Computed values

1. orthorhombic Sc2ZnS [No. 63]: r2SCAN+rVV10 formation energy from the elements -1.3 eV/atom